monoclinic BaFeP2O8 [C2/m, monoclinic] was studied in r2SCAN+U (remark: metallic, and in good metals electrons carry most of the heat), where its K/μ equals 1.66, its longitudinal sound velocity v_L equals 5.22 km s⁻¹, its shear sound velocity equals 3.02 km s⁻¹, its mean sound speed equals 3.35 km s⁻¹, its Θ_D equals 419 K and its glass limit of κ_lat equals 1.1 W m-1 K-1.

ZrNbB4 [P6/mmm] was studied in r²SCAN, where its worst-axis ρ_0λ equals 10.6 ×10⁻¹⁶ Ω m².

Within r²SCAN, La6Mg5Bi [Cmmm] is found to have a G of 19.8 GPa, a Young's modulus E of 50.5 GPa, a Poisson ratio of 0.28, a crystal density of 5.09 g/cm^3, a bulk modulus B of 37.5 GPa and an A^U of 2.5.

Within r²SCAN, orthorhombic Al3Co5 [Cmmm, orthorhombic] is found to have an enthalpy of formation of -0.38 eV/atom.